r2SCAN on HSE06 geometries predicts that C on O's site next to C on O's site in monoclinic ZrO2 (P21/c) (charge -1, spin 1/2, on the O site with 4 Zr at a mean 2.21 Å and the O site with 3 Zr at a mean 2.09 Å, about C1 symmetry, nucleus: Zr with 6 O at 2.08 to 2.29 Å and 1 C at 2.38 Å, 3.72 Å from the atom with the most spin) (remark: not checked against measurements; this charge is never the stable one) has a ⁹¹Zr nuclear quadrupole coupling constant (NQCC) of -33.1 MHz. DD-PBE0 on HSE06 geometries gives Pt_Hf in HfZrO4 (Pc) (polar orthorhombic phase, Hf and Zr in alternate (001) planes, charge -3, spin 1/2, about C1 symmetry, nucleus: Zr with 7 O at 2.02 to 2.33 Å and 1 Pt at 2.77 Å, 2.77 Å from the atom with the most spin) (remark: not checked against measurements; this charge is never the stable one) a ⁹¹Zr nuclear quadrupole coupling constant (NQCC) of -34.7 MHz.